Simulation summary

hexagonal Au2Nb in #191, ε_biax = -3% in the (11-20) plane by HSE => electronic DOS in a window of about ±0.2 eV centered on the Fermi energy 0.196 states/eV per atom
AuCd-type PtMo by HSE => electronic DOS in a window of about ±0.2 eV centered on the Fermi energy 0.398 states/eV per atom, average band velocity magnitude at EF 6.406 10⁵ m/s
orthorhombic GaIr4Mn3 in #47, ε_biax = -0.8% in the (001) plane by r²SCAN => electronic DOS in a window of about ±0.2 eV centered on the Fermi energy 0.717 states/eV per atom, near-EF spin polarization 21.77 %, maximum spin magnetic moment on a single atom 3.422 μ_B
rhombohedral Mn3ReHf2 in #166 by SCAN (remark: doubtful) => electronic DOS in a window of about ±0.2 eV centered on the Fermi energy 0.583 states/eV per atom, near-EF spin polarization 31.69 %, maximum spin magnetic moment on a single atom 2.064 μ_B
Pd3SeS5 in R3, +2% biaxial strain in the (0001) plane by r²SCAN+D3(BJ) => electronic DOS in a window of about ±0.2 eV centered on the Fermi energy 0.314 states/eV per atom, energy relative to the unstrained structure 7.922 meV atom⁻¹, ⟨σ∥⟩ (tension positive) 3.509 GPa
tetragonal InSrBa2O in #123 by MS-PBEl => electronic DOS in a window of about ±0.2 eV centered on the Fermi energy 0.745 states/eV per atom
monoclinic Rh4Co4W in #8, ε_biax = -1% in the (100) plane by HSE => electronic DOS in a window of about ±0.2 eV centered on the Fermi energy 0.425 states/eV per atom, near-EF spin polarization -28.22 %, maximum spin magnetic moment on a single atom 2.208 μ_B
InAlNSb in P3m1 by HSE => electronic DOS in a window of about ±0.2 eV centered on the Fermi energy 0.218 states/eV per atom
SnPt2SSe5 in Cm by rev-vdW-DF2 => electronic DOS in a window of about ±0.2 eV centered on the Fermi energy 0.084 states/eV per atom
rhombohedral Sn3Te4 in #166, ε_biax = +0.75% in the (0001) plane by TM => electronic DOS in a window of about ±0.2 eV centered on the Fermi energy 0.215 states/eV per atom
trigonal SnPd3SSe4 in #156 by rev-vdW-DF2 => electronic DOS in a window of about ±0.2 eV centered on the Fermi energy 0.433 states/eV per atom
tetragonal Au2SnGeP4 in #121 by LAK => electronic DOS in a window of about ±0.2 eV centered on the Fermi energy 0.378 states/eV per atom
monoclinic NbHf2S5Te in #8, under uniaxial strain of -0.5% in the [100] direction by v2-sregTM => electronic DOS in a window of about ±0.2 eV centered on the Fermi energy 0.390 states/eV per atom
cubic MoK3S4 in #217 by WC => electronic DOS in a window of about ±0.2 eV centered on the Fermi energy 0.541 states/eV per atom, near-EF spin polarization 67.75 %, maximum spin magnetic moment on a single atom 0.596 μ_B
trigonal Mo4Ti5 in #164, ε_biax = +1.2% in the (10-10) plane by GGA-PBEsol => electronic DOS in a window of about ±0.2 eV centered on the Fermi energy 1.252 states/eV per atom, energy relative to the unstrained structure 2.396 meV atom⁻¹, ⟨σ∥⟩ (tension positive) 2.088 GPa
tetragonal CdAgSeF in #129, lattice fixed to that of AgPbSeF by TM => electronic DOS in a window of about ±0.2 eV centered on the Fermi energy 0.153 states/eV per atom
cubic Ga6Zr in #225 by MS2 => electronic DOS in a window of about ±0.2 eV centered on the Fermi energy 0.453 states/eV per atom
tetragonal RhCrHf2 in #123 by GGA-PBEsol => electronic DOS in a window of about ±0.2 eV centered on the Fermi energy 0.738 states/eV per atom, average band velocity magnitude at EF 3.025 10⁵ m/s, near-EF spin polarization -42.98 %, maximum spin magnetic moment on a single atom 0.988 μ_B
orthorhombic CoHf3 in #63 by AM05 => electronic DOS in a window of about ±0.2 eV centered on the Fermi energy 1.284 states/eV per atom
TiBi2ScO6 in R3 by optPBE-vdW => electronic DOS in a window of about ±0.2 eV centered on the Fermi energy 0.264 states/eV per atom
rock-salt GaTe in Fm-3m, -0.75% uniaxial strain along [001] by vdW-DF-cx => electronic DOS in a window of about ±0.2 eV centered on the Fermi energy 0.413 states/eV per atom, average band velocity magnitude at EF 11.05 10⁵ m/s, energy relative to the unstrained structure 0.404 meV atom⁻¹, uniaxial normal stress (compression negative) -0.750 GPa
hexagonal SnPbCu2La2 in #187 by r²SCAN+D3(BJ) => electronic DOS in a window of about ±0.2 eV centered on the Fermi energy 0.257 states/eV per atom
hexagonal ZrTe in #187, under uniaxial strain of +1.2% in the [11-20] direction by HSE => electronic DOS in a window of about ±0.2 eV centered on the Fermi energy 0.101 states/eV per atom
hexagonal TiSc2O in #194 by GGA-PBEsol => electronic DOS in a window of about ±0.2 eV centered on the Fermi energy 0.852 states/eV per atom